First-principles data

ordered Ga1.5Al0.5O3 (R3) by rSCAN (remark: doubtful: it includes the strain energy of another functional's geometry) → E_form -2.4 eV/atom